Simulation summary

Task: estimate the r2SCAN+rVV10 result for an S atom (bonded to H and C, and to Si of the surface) of intact adsorbed MeSH on dehydrated a-SiO2 surface carrying free OH groups (1.4 per nm²) alongside strained, exposed Si atoms (adsorption density 0.69 nm⁻²) (remark: one small patch, and a learned potential made the glass; the surface is metastable, as it has a lower form).
Answer: length of the S–H bond 1.34 Å, length of the S–C bond 1.81 Å, distance from adsorbate S to the bonded surface Si atom 2.33 Å and height along the surface normal, measured from the adsorbate-free slab's topmost heavy atom 0.6 Å

Task: estimate the RPBE//rev-vdW-DF2 result for the reaction AlH3(N(CH3)3)* → AlH2(N(CH3)3)* + H* on Ru(0001) precovered with 13.8 Al per nm² (periodic surface cell of 1.02 square nanometres) (remark: the surface itself rearranges; no saddle, as the path falls straight to the products; further bonds break past the saddle).
Answer: barrier along the proposed path, relative to the gas-phase reactant 0.00 eV

Q: What does HSE06 hybrid DFT give for the Zn–C complex (Zn_Si–C_Si) in silicon (Si) (M_tot = 1 μ_B at q = -1, M_tot = 0 μ_B at q = -2) (remark: the carrier changes its orbital on the way; such barriers missed their lab check, and real ones can be far lower)?
A: The E_b,n (classical, CC diagram, q = -1 before capture) is 0.12 eV, the E_b (Marcus), electron capture, q = -1 is 0.15 eV and the E_b (Marcus), hole capture, q = -2 is 0.40 eV.

Task: estimate the r2SCAN+rVV10 with HSE06 band edges + a hydrogenic model with r2SCAN's band mass result for a Li atom occupying a Ge lattice site (Li_Ge) in alpha-germanium selenide (Pnma) (remark: this method missed its lab check).
Answer: acceptor level (0/1−) above E_v 0.04 eV and acceptor level (0/1−) below E_c 1.31 eV

Q: What does r2SCAN meta-GGA give for a substrate-free layer, 5.06 nm thick, parallel to the (110) plane of copper (Cu) (Fm-3m) (40 monolayers, 300 K, transport along [1-10], projected onto atomic spheres)?
A: The fraction of the ballistic conductance carried by layer 7 from the top is 2.5 %, the fraction of the ballistic conductance carried by layer 8 from the top is 2.5 %, the fraction of the ballistic conductance carried by layer 9 from the top is 2.5 %, the fraction of the ballistic conductance carried by layer 10 from the top is 2.5 %, the fraction of the ballistic conductance carried by layer 11 from the top is 2.5 % and the fraction of the ballistic conductance carried by layer 12 from the top is 2.5 %.

Task: estimate the PBEsol (partly with r2SCAN force constants) + T-matrix and Boltzmann transport result for Sc on Ga's site in wurtzite GaN (P63mc) (neutral, 1e20 defects/cm³) (remark: the same calculation in r2SCAN missed its lab check; from a small supercell, whose images affect the defect strongly).
Answer: mean phonon-defect scattering rate at 1 THz (mass perturbation only) 0.0060 ns⁻¹, mean phonon-defect scattering rate at 1.5 THz (mass perturbation only) 0.031 ns⁻¹, mean phonon-defect scattering rate at 2 THz (mass perturbation only) 0.099 ns⁻¹, mean phonon-defect scattering rate at 3 THz (mass perturbation only) 0.55 ns⁻¹, mean phonon-defect scattering rate at 4 THz (mass perturbation only) 2.6 ns⁻¹ and mean phonon-defect scattering rate at 6 THz (mass perturbation only) 19 ns⁻¹

Q: What does harmonic transition-state theory on RPBE//rev-vdW-DF2 give for the reaction SiHOC(CF3)(CHC(CF3)(O))* → SiOC(CF3)(CHC(CF3)(O))* + H* on Ir(111)?
A: The log10(k_f/s⁻¹) at 200 °C is 10.7, the log10(k_f/s⁻¹) at 300 °C is 11.2, the log10(k_f/s⁻¹) at 400 °C is 11.6 and the log10 of the backward rate constant in site⁻¹ s⁻¹ at 300 °C and unit coverages is 9.5.

Task: estimate the rev-vdW-DF2 result for the reaction MoH2Cp2* → MoHCp2* + H* on Si-terminated tetragonal MoSi2(112) precovered with 15.7 Si per nm² (1.65 nm² cell) (remark: this method missed its lab check on clean surfaces' barriers; the surface itself rearranges; the layer rearranges into a lower form than its reference; an adsorbed state may be short-lived; the barrier may be far too high, as the path may not begin at the reactant's lowest pose; the search may have missed a lower arrangement of the layer; the layer is metastable).
Answer: activation energy (E_a) relative to the adsorbed reactant state 1.36 eV

Task: estimate the r2SCAN+rVV10 result for one lithium atom on free-standing monolayer 1H-MoS2 with a vacancy of one molybdenum and all its six sulfur neighbours (remark: not checked against measurements; the empty opening is metastable; leaving the opening costs more).
Answer: penetration barrier through the sheet from the landing site 0.06 eV

Task: estimate the RPBE//r2SCAN+rVV10 result for the reaction HF(g) → F(surface) + 1/2 H2(g) on initially bare Si0.5Ge0.5(100), with buckled dimers (p(2×2)), after adsorbing 6.5 F per nm² (in-plane supercell area: 1.23 nm2) (remark: r2SCAN+rVV10 missed its lab check on metals; a rebuilt layer, which a real surface needn't reach; one random arrangement of the alloy).
Answer: mean reaction energy between zero coverage and this coverage -1.33 eV

Task: estimate the r2SCAN ΔSCF on r2SCAN+rVV10 geometries result for a Si atom (in SiH; bonded to H, and to 3 Co of the surface) of reacted SiH2I2 (split into SiH (on Co), H (on Co) and 2 × I (on Co)) on pristine Co(0001) (adsorption density 1.19 nm⁻²) (remark: its lab check passed, but had no case like this; other products may be lower).
Answer: Fermi-referenced Si 2p3/2 XPS binding energy calibrated to a single measured peak 98.85 eV

Q: What does GGA-PBEsol give for substitutional P on the Al site at the 1/2⟨110⟩ edge dislocation in aluminum (Al) (Fm-3m) (1/2⟨110⟩(111) slip system, dislocation line along ⟨112⟩, one defect every 9.8 Å along the dislocation) (remark: the same calculation in r2SCAN missed its lab check)?
A: The defect–dislocation interaction energy, with attraction counted as positive is 0.26 eV.